First-principles data

r2SCAN+D3(BJ) predicts that VAl₂Cl₈ (space group C2/c) has a calculated largest eigenvalue gap in the neighborhood of the Fermi level of 2.710 eV and a calculated HOMO-LUMO energy gap ΔEHL of 2.710 eV.
r2SCAN+SOC gives a two-dimensional (2D) nanosheet of HfZr₂TiTe₈ (space group P2/m) (number of layers: 1) (remark: doubtful: it includes the strain energy of another functional's geometry) an E_f of -0.95 eV per atom.
MACE-MPA-0 (machine-learned potential) gives Ru₃CoNi₂ (space group Cm) an average volume per atom of 12.5 Å³/atom.
PBEsol gives the (112̄0) FrCrSe₂ surface (space group R3m) (3.9 Å thick film) a highest spin moment of any atom of 2.957 Bohr magnetons.
r2SCAN+rVV10 predicts that the point defect Ge_Sn in SnTe (space group Pnma) (substitution level 1/16) has a unit-cell parameter a of 12.19 Å, a lattice parameter b of 4.390 Å, a cell length c of 4.787 Å, an average bond length at the dopant site (3 nearest neighbors) of 2.780 Å and a change in average atomic volume of -0.758 %.
SG4 gives the point defect Nb_Si in Ti₃C₂Si MAX phase (substitution level 1/8) (remark: doubtful: it includes the strain energy of another functional's geometry) a substitution energy E_sub of 2.43 eV.
LDA gives the neutral point defect V_Sr in Sr₂Ag₂ZrS₅ (space group C2/m) (relative to the pure elements, supercell of 30 atoms) (remark: doubtful: it includes the strain energy of another functional's geometry) an energy of formation of 5.88 eV.
MACE-MPA-0 (machine-learned potential) predicts that As substituting for Te in Hf3S3Se2Te (space group P3m1) (1 in 4) (remark: doubtful: it includes the strain energy of another functional's geometry) has a substitution energy E_sub of 1.03 eV.
r²SCAN predicts that the point defect Bi_Ti in a sheet of HfTi₂Te₆ (substitution level 1/8) has a substitution energy E_sub of 2.36 eV.
HSE06 predicts that the (100) surface of SrIr2Si2 (space group I4/mmm) (12.3 Å film) has a density of electronic states g(E) within roughly 0.2 eV on either side of the Fermi level of 0.352 states/eV per atom.
r²SCAN gives Cu substituting for Fe in AgFe2GaTe4 (space group I-42m) (1 in 8) a unit-cell parameter a of 6.153 Å, a cell length c of 12.27 Å, an average bond length at the dopant site (4 nearest neighbors) of 2.580 Å and a change in average atomic volume of -0.787 %.
PBEsol predicts that ScPtSn (space group P63mc) (remark: without LO-TO splitting) has a maximum zone-center phonon frequency (no LO-TO splitting) of 234 1/cm.
HSE06 predicts that the (112̄0) In₂Ga₂BAs₅ surface (space group R3m) (8.0 Å thick film) has a calculated minimum direct energy gap of 1.602 eV.
rVV10 gives Sn₂Se₃Te (space group Pm) (remark: doubtful: it relaxed to a cell whose proportions differ from the given one's by over 8%) a bulk modulus B0 of 33 GPa.
r²SCAN predicts that the point defect S_As (next to 1 Al and 3 Ga) in Ga₂Al₂N₃As (space group P1) (substitution level 1/4) has a density of electronic states g(E) within roughly 0.4 eV on either side of the Fermi level of 0.080 states/eV per atom.
r2SCAN+SOC gives the point defect La_Sc in MgScRhIn₃ (space group Pmma) (substitution level 1/4) a density of electronic states g(E) within roughly 0.4 eV on either side of the Fermi level of 0.356 states/eV per atom.